First-principles data

## α-Al2O3, Zr-on-Al substitution adjacent to a F-on-O substitution, charge -1, spin 1/2, about C1 symmetry, nucleus: O with 3 Al at 1.81 to 1.98 Å and 1 Zr at 2.15 Å, 2.15 Å from the atom with the most spin
PBEsol on HSE06 geometries results
isotropic ¹⁷O HFCC: -3.90 MHz
anisotropic ¹⁷O hyperfine coupling constant b (A∥ = a + 2b): -5.88 MHz
¹⁷O quadrupolar coupling constant CQ: 2.68 MHz
net spin within the atom's Voronoi cell: 0.050 electrons

## monoclinic HfO2 (P21/c), Al on Hf's site next to W on Hf's site, charge 0, spin 1/2, about C1 symmetry, nucleus: O with 1 W at 2.16 Å, 2 Hf at 2.16 to 2.37 Å, 1 Al at 2.18 Å and 1 O at 2.47 Å, 2.16 Å from the atom with the most spin
HSE06 hybrid DFT results
isotropic ¹⁷O HFCC: 0.55 MHz
anisotropic ¹⁷O hyperfine coupling constant b (A∥ = a + 2b): -3.97 MHz
¹⁷O quadrupolar coupling constant CQ: 2.22 MHz
η: 0.86
net spin within the atom's Voronoi cell: 0.022 electrons
Np↑ − Np↓ in the atom's PAW sphere: 0.004 electrons

## monoclinic ZrO2 (P21/c, #14), Os-on-Zr substitution, charge 0, spin 1, about C1 symmetry, nucleus: O with 1 Os at 1.92 Å and 2 Zr at 2.08 to 2.22 Å, 1.92 Å from the atom with the most spin
HSE06 hybrid DFT results
isotropic ¹⁷O HFCC: -5.59 MHz
anisotropic ¹⁷O hyperfine coupling constant b (A∥ = a + 2b): 6.49 MHz
¹⁷O quadrupolar coupling constant CQ: -3.64 MHz
η: 0.34
net spin within the atom's Voronoi cell: 0.155 electrons
site-projected net spin of s character (PAW sphere): 0.002 electrons

## ZnO, Ir-on-Zn substitution, charge 0, spin 3/2, about C3v symmetry, nucleus: O with 3 Zn at 1.96 to 1.97 Å and 1 Ir at 2.13 Å, 2.13 Å from the atom with the most spin
DD-PBE0 on HSE06 geometries results
isotropic ¹⁷O HFCC: -17.0 MHz
anisotropic ¹⁷O hyperfine coupling constant b (A∥ = a + 2b): -2.94 MHz
¹⁷O quadrupolar coupling constant CQ: -1.53 MHz
net spin within the atom's Voronoi cell: 0.140 electrons

## bixbyite In2O3 (Ia-3, #206), O self-interstitial adjacent to a Hf-on-In substitution, charge 0, spin 1/2, on the In site with 6 O at a mean 2.19 Å, about C1 symmetry, nucleus: O with 1 Hf at 2.07 Å, 1 O at 2.09 Å and 2 In at 2.09 to 2.19 Å, 2.09 Å from the atom with the most spin
PBEsol on HSE06 geometries results
remark: this charge is never the stable one
isotropic ¹⁷O HFCC: -53.9 MHz
anisotropic ¹⁷O hyperfine coupling constant b (A∥ = a + 2b): -61.9 MHz
¹⁷O quadrupolar coupling constant CQ: -3.66 MHz
net spin within the atom's Voronoi cell: 0.391 electrons

## quartz (SiO2) (P3221, #154), Re-on-Si substitution, charge +2, spin 1/2, about C2 symmetry, nucleus: O with 1 Si at 1.73 Å and 1 Re at 1.77 Å, 1.77 Å from the atom with the most spin, mean of 2 alike
PBEsol on HSE06 geometries results
isotropic ¹⁷O HFCC: -2.30 MHz
anisotropic ¹⁷O hyperfine coupling constant b (A∥ = a + 2b): -17.0 MHz
¹⁷O quadrupolar coupling constant CQ: -4.12 MHz
net spin within the atom's Voronoi cell: 0.101 electrons

## ordered Hf0.5Zr0.5O2 (Pc, #7), N-on-O substitution adjacent to a La-on-Zr substitution, polar orthorhombic phase, Hf and Zr in alternate (001) planes, charge +1, spin 1/2, on the O site with 2 Hf and 2 Zr at a mean 2.19 Å, about C1 symmetry, nucleus: O with 2 Zr at 2.12 to 2.27 Å and 2 Hf at 2.13 to 2.36 Å, 2.67 Å from the atom with the most spin
r²SCAN on HSE06 geometries results
remark: in a test radical the isotropic part was over 25% off the all-electron value
isotropic ¹⁷O HFCC: -3.56 MHz
anisotropic ¹⁷O hyperfine coupling constant b (A∥ = a + 2b): -2.83 MHz

## antiferrodistortive SrTiO3, Os-on-Ti substitution, charge 0, spin 1, about C1 symmetry, nucleus: O with 1 Ti at 1.93 Å, 1 Os at 1.99 Å and 3 Sr at 2.67 to 2.81 Å, 1.99 Å from the atom with the most spin
HSE06 hybrid DFT results
remark: some of the distortion may be the host's own
isotropic ¹⁷O HFCC: -0.47 MHz
anisotropic ¹⁷O hyperfine coupling constant b (A∥ = a + 2b): -3.60 MHz
¹⁷O quadrupolar coupling constant CQ: -3.95 MHz
η: 0.25
net spin within the atom's Voronoi cell: 0.053 electrons
Np↑ − Np↓ in the atom's PAW sphere: 0.030 electrons

## tetragonal rutile SnO2, N-on-O substitution adjacent to an Al-on-Sn substitution, charge -1, spin 1/2, about C2v symmetry, nucleus: O with 1 Al at 1.97 Å and 2 Sn at 2.04 to 2.05 Å, 2.79 Å from the atom with the most spin, mean of 4 alike
HSE06 hybrid DFT results
isotropic ¹⁷O HFCC: -2.83 MHz
anisotropic ¹⁷O hyperfine coupling constant b (A∥ = a + 2b): -2.18 MHz
¹⁷O quadrupolar coupling constant CQ: 5.99 MHz
η: 0.43
net spin within the atom's Voronoi cell: 0.010 electrons
Np↑ − Np↓ in the atom's PAW sphere: 0.009 electrons

## β-Ga2O3 (C2/m, #12), Ca-on-Ga substitution, charge +1, spin 1, on the Ga site with 6 O at a mean 2.00 Å, about C1 symmetry, nucleus: O with 3 Ga at 1.84 to 1.98 Å, 2.73 Å from the atom with the most spin
DD-PBE0 on HSE06 geometries results
isotropic ¹⁷O HFCC: -9.48 MHz
anisotropic ¹⁷O hyperfine coupling constant b (A∥ = a + 2b): -7.31 MHz
¹⁷O quadrupolar coupling constant CQ: 3.85 MHz
net spin within the atom's Voronoi cell: 0.082 electrons

## HfSiO4 (I41/amd, #141), H in an interstitial position adjacent to a B-on-Si substitution, charge -1, spin 1/2, about C1 symmetry, nucleus: O with 1 Si at 1.65 Å and 2 Hf at 2.08 to 2.26 Å, 2.81 Å from the atom with the most spin
r²SCAN on HSE06 geometries results
remark: this charge is never the stable one; in a test radical the isotropic part was over 25% off the all-electron value
isotropic ¹⁷O HFCC: -46.8 MHz
anisotropic ¹⁷O hyperfine coupling constant b (A∥ = a + 2b): -7.17 MHz

## hexagonal La2O3 (P-3m1, #164), Cr-on-La substitution, charge 0, spin 3/2, about Cs symmetry, nucleus: O with 1 Cr at 1.94 Å and 3 La at 2.47 to 2.54 Å, 1.94 Å from the atom with the most spin
HSE06 hybrid DFT results
isotropic ¹⁷O HFCC: -6.80 MHz
anisotropic ¹⁷O hyperfine coupling constant b (A∥ = a + 2b): 2.42 MHz
¹⁷O quadrupolar coupling constant CQ: 1.01 MHz
η: 0.23
net spin within the atom's Voronoi cell: 0.041 electrons
site-projected net spin of s character (PAW sphere): 0.002 electrons

## cubic Y2O3 (Ia-3, #206), Ge-on-Y substitution adjacent to a Ca-on-Y substitution, charge +1, spin 1/2, on the Y site with 6 O at a mean 2.28 Å and the Y site with 6 O at a mean 2.28 Å, about C1 symmetry, nucleus: O with 1 Ge at 1.81 Å and 3 Y at 2.46 to 2.68 Å, 2.76 Å from the atom with the most spin
PBEsol on HSE06 geometries results
isotropic ¹⁷O HFCC: -4.76 MHz
anisotropic ¹⁷O hyperfine coupling constant b (A∥ = a + 2b): -14.2 MHz
¹⁷O quadrupolar coupling constant CQ: -5.70 MHz
net spin within the atom's Voronoi cell: 0.089 electrons

## rutile GeO2 (P42/mnm, #136), O vacancy defect adjacent to an As-on-Ge substitution, charge 0, spin 1/2, about Cs symmetry, nucleus: O with 1 As at 1.90 Å and 2 Ge at 1.90 to 1.95 Å, 4.38 Å from the atom with the most spin
PBEsol on HSE06 geometries results
remark: this charge is never the stable one
isotropic ¹⁷O HFCC: -15.1 MHz
anisotropic ¹⁷O hyperfine coupling constant b (A∥ = a + 2b): -2.66 MHz
¹⁷O quadrupolar coupling constant CQ: 8.52 MHz
net spin within the atom's Voronoi cell: 0.017 electrons